DFT results

N12-SX predicts that the (10-10) surface of α-UO3 in P-3m1 (9.8 Å film) (remark: doubtful: the step to a band edge, which was taken from another method's bands, may not hold here) has a conduction band minimum below the vacuum level of 4.78 eV.
PBEsol gives Bi(Nb) (next to 2 C and 4 N) in Ta2Nb2CN3 in Cm (12.5% Bi) an a of 12.22 Å, a lattice constant b of 3.013 Å, a c-axis length of 5.217 Å, a mean dopant-site bond length (CN = 6) of 2.391 Å and an atomic volume change ΔΩ/Ω0 of 2.941 %.
rVV10 gives neutral V(Hf) in HfZr2SnSe8 in P-3m1 (48-atom cell, from the pure elements) (remark: doubtful: the cell, or its vacuum, may be too small for this result) a formation energy E_f of 6.00 eV.
EV93 gives Yb2O2Se (ytterbium oxyselenide) in P-3m1 an optical transition energy (median) of 7.302 eV.
HSE06+D3 gives Sn2SiGeS4Se4 in P-1 a theoretical bandgap energy of 0.82 eV.
r2SCAN+D4 predicts that neutral V(O) in infinite-layer barium cuprate (32-atom cell) has a density of states within about 0.4 eV of the Fermi energy of 0.195 states/eV per atom.
PBEsol gives a (110)-oriented surface of ScAuZnAl in F-43m (9.1 Å film) a density of states within about 0.2 eV of the Fermi energy of 0.460 states/eV per atom.
PBEsol gives Nd2Cu2Cd in Cmmm an a of 4.219 Å, a lattice constant b of 13.96 Å, a c-axis length of 3.740 Å, a volumetric mass density of 7.960 g/cc, a mean nearest-neighbour distance of 2.754 Å and a shortest interatomic distance d_min of 2.501 Å.
DD-RSH-CAM gives Mg2Ga3AlO8 in C2/m a theoretical largest energy gap near the Fermi level of 6.819 eV and a theoretical HOMO-LUMO gap of 6.819 eV.
PBEsol gives the (010) surface of Rh2AsBi in P21/c (9.8 Å film) a density of states within about 0.2 eV of the Fermi energy of 0.425 states/eV per atom.
HSE06 predicts that a (100)-oriented surface of ZrInAl2 in I-4m2 (8.0 Å film) (remark: doubtful: it includes the strain energy of another functional's geometry) has a surface formation energy of 1.61 J/m^2.
mBEEF predicts that a (010)-oriented surface of AcCN2F in P2_1/m (6.2 Å film) has a VBM depth below vacuum of 5.14 eV.